DFT results

We ran PBEsol on r2SCAN+rVV10 geometries on layered perovskite Sr4Ti3O10 (Ruddlesden-Popper type) with Zr occupying 1 of the Ti sites in every 2 formula units (fully relaxed, space group C2/m, axes of the ideal Ruddlesden-Popper cell with a ≤ b) (remark: this method missed its lab check) and found that its optical permittivity along a is 5.49, its optical permittivity along b is 5.49 and its optical permittivity along c is 5.31.
When the band of the scissor of SiH2 bonded to Cl and Ge (one mode per cell) at the reacting site after the step SiH2Cl2(g) → SiH2Cl* + Cl* (at neighbouring atoms of two dimers in one row (bare Ge and bare Ge)) on Si(001)-(2×1) slab with the remaining surface sites passivated by hydrogen (simulation cell of 2.4 nm²) is calculated with PBEsol (remark: not checked against measurements; the product may have lower forms; rough, from few k-points), the infrared intensity (per cell, summed over both in-plane directions) is 130 km/mol.
We ran r2SCAN + Boltzmann transport with electron-phonon scattering on MgCu2-type Al2Sc (remark: this method missed its lab check on Hall coefficients for a constant mean free path) and found that its ordinary weak-field Hall coefficient at 295 K (negative if electron-like) is 2.65 ×10⁻¹⁰ m³/C and its phonon-limited Hall mobility at 295 K is 17 cm²/(V s).
We ran r2SCAN on a Zn atom (neighbours O at 1.93, 1.96 and 1.98 Å; H at 1.80 Å; nearest metal Zn at 2.71 Å; 1.8 Å from the defect) at an O vacancy holding one H (charge +1; as H on metal; the missing O was bonded to 1 In, 1 Ga and 2 Zn; nearest metals Zn at 2.1 Å, Ga at 2.1 Å, In at 2.1 Å, Zn at 2.3 Å and Zn at 3.3 Å) in InGaZnO4 in the amorphous phase (remark: not checked against measurements; a learned potential made the glass; without the cell's charged background, about 0.2 eV higher per unit of positive charge; with the core hole its sign may differ) and found that its initial-state Zn 1s binding-energy shift (relative to its element's mean in the defect-free film) is 0.44 eV and its initial-state Zn 1s binding-energy shift (relative to the same atom without the defect) is 0.49 eV.
We ran HISS on Ge on N's site in wurtzite AlN (space group P63mc) (net spin 1 μB at charge +4 and 2 μB at charge +3) (remark: one charge is never the lowest (negative U); an unsure charge correction; such barriers missed their lab check, and real ones can be far lower) and found that its Marcus capture barrier (electron capture at charge +4) is 2.39 eV and its Marcus capture barrier (hole capture at charge +3) is 0.03 eV.
When a single gas-phase pair of neutral Ti and Xe atoms (lowest state found, impact parameter b = 0, vs. E_cm) is calculated with scalar-relativistic r2SCAN (remark: not checked against measurements), the distance of closest approach (at 300 eV) is 0.878 Å, the distance of closest approach (at 1000 eV) is 0.615 Å and the distance of closest approach (at 3000 eV) is 0.4303 Å.
When the SbHBr⁻ + H dissociation channel of electron attachment to an isolated SbH2Br molecule is calculated with CCSD(T)//ωB97X-D3(BJ) (remark: not checked against measurements), the thermochemical threshold energy at 0 K is 0.96 eV.
When the reaction (CH3)3CNH2* → (CH3)3CNH* + H* on Si-terminated tetragonal MoSi2(112) is calculated with harmonic transition-state theory on r2SCAN+rVV10//rev-vdW-DF2 (remark: the same calculation in rev-vdW-DF2 missed its lab check on barriers), the log10 of the forward rate constant in s⁻¹ (200 °C) is 3.3, the log10 of the forward rate constant in s⁻¹ (300 °C) is 5.0, the log10 of the forward rate constant in s⁻¹ (400 °C) is 6.2, the log10 of the backward rate constant in s⁻¹ (300 °C, per site at unit coverages) is 0.1 and the log10 of the reaction probability per collision from the gas (300 °C) is -0.2.
We ran rev-vdW-DF2//r2SCAN+rVV10 on an inhibitor layer of methanethiol (bound by MeSH → CH3S* + ½ H2) on bare (0001) face of ruthenium (supercell area of 1.57 nm²) (remark: r2SCAN+rVV10 missed its lab check on layers' densities and losses) and found that its reaction energy per added molecule (from 5.1 to 5.7 per nm²) is -1.44 eV, its reaction energy per added molecule (from 5.7 to 6.3 per nm²) is -1.34 eV and its reaction energy per added molecule (from 6.3 to 7 per nm²) is -0.36 eV.
We ran rev-vdW-DF2//r2SCAN+rVV10 on the reaction Al* + 3 F* + TMEDA(g) → Al vacancy + AlF3(TMEDA)(g) (TMEDA = tetramethylethylenediamine) at a top Al atom (originally bonded to 2 O and 2 F) on amorphous Al2O3 with 7.2 F per nm² (1.11 nm² cell) (remark: not checked against measurements; one patch of a glass that a learned potential made; the surface is metastable, as it has a lower form) and found that its overall reaction energy per atom removed is 0.77 eV.
When (Al, F)-codoped Pbcn HfO2 with 6.25% of the cations replaced by Al and 3.12% of the anions by F (0 GPa, Hf30Al2O62F2 quasirandom supercell, single configuration) is calculated with r2SCAN+rVV10 (remark: not checked against measurements), the energy relative to the polar Pca21 phase is 36.3 meV per formula unit.
When SiH2N(CH3)2 adsorbate on Ni-terminated δ-Ni2Si(100) (lattice axes b < a < c) is calculated with r2SCAN+rVV10//rev-vdW-DF2 (remark: the same calculation in rev-vdW-DF2 missed its lab check), the formation energy (against CH4(g), NH3(g), SiH4(g) and H2(g)) is -0.95 eV.